Computed values

formula & system & functional & remark & infrared intensity I$_⊥$ (per cell, field perpendicular to the surface plane) [km/mol] \\
\hline
α-cristobalite SiO2(101) with 4.9 single silanols per nm² & band of the O-H stretch of weakly hydrogen-bonded OH bonded to Si (the lower in wavenumber of 2 such; 2 modes per cell) at the reacting site after the step O-SiMe3* + AlCl3 → O-AlCl2* + SiMe3Cl (earlier: SiMe3(NMe2) binds at O-H and loses NMe2 as HNMe2), 1.6 nm² cell & rev-vdW-DF2 & not checked against measurements; the product may have lower forms & 160 \\